- tetragonal Y2Mn3FeSi4 (P-4m2), sheared by +1.5% between the [001] and [110] axes: PBEsol+DMFT largest lasting moment of a d shell in the paramagnet 1.994 μB, largest instantaneous moment of a d shell 2.585 μB
- monoclinic Mn3Fe4Co (P2/m): PBEsol+DMFT largest lasting moment of a d shell in the paramagnet 1.724 μB, largest instantaneous moment of a d shell 2.567 μB
- γ-titanium aluminide (P4/mmm): PBEsol+DMFT largest lasting moment of a d shell in the paramagnet 0.309 μB, largest instantaneous moment of a d shell 1.660 μB, mass enhancement of the quasiparticles 1.301
- cubic ZrNi4Sb (F-43m), -1.2% biaxial strain parallel to (001): PBEsol+DMFT largest lasting moment of a d shell in the paramagnet 0.133 μB, largest instantaneous moment of a d shell 1.006 μB, mass enhancement of the quasiparticles 1.553
- tetragonal Co8Pt (I4/mmm): PBEsol+DMFT largest lasting moment of a d shell in the paramagnet 0.748 μB, largest instantaneous moment of a d shell 1.619 μB, mass enhancement of the quasiparticles 2.172
- trigonal Ta2WVTe8 (P3m1): PBEsol+DMFT largest lasting moment of a d shell in the paramagnet 0.850 μB, largest instantaneous moment of a d shell 2.037 μB, mass enhancement of the quasiparticles 1.351
- tetragonal Mn5Ga2Pb (I-4m2): PBEsol+DMFT (remark: not the ground state) largest lasting moment of a d shell in the paramagnet 3.167 μB, largest instantaneous moment of a d shell 3.402 μB
- orthorhombic Fe3CoNi8 (Cmmm), +0.5% biaxial strain parallel to (001): PBEsol+DMFT largest lasting moment of a d shell in the paramagnet 2.469 μB, largest instantaneous moment of a d shell 2.709 μB
- orthorhombic MnFe3PtCo (Pmm2): PBEsol+DMFT largest lasting moment of a d shell in the paramagnet 1.733 μB, largest instantaneous moment of a d shell 2.503 μB, mass enhancement of the quasiparticles 2.913
- tetragonal Zr4RhCo3 (P4/mmm): PBEsol+DMFT largest lasting moment of a d shell in the paramagnet 0.501 μB, largest instantaneous moment of a d shell 1.499 μB, mass enhancement of the quasiparticles 1.518
- trigonal Li7Ni2 (P-31m), with the lattice vectors of Li7Au2: PBEsol+DMFT largest lasting moment of a d shell in the paramagnet 0.286 μB, largest instantaneous moment of a d shell 0.948 μB, mass enhancement of the quasiparticles 1.682
- CoGe2 (P42/mnm), +1% biaxial strain in the (001) plane: PBEsol+DMFT largest lasting moment of a d shell in the paramagnet 0.190 μB, largest instantaneous moment of a d shell 1.352 μB, mass enhancement of the quasiparticles 1.279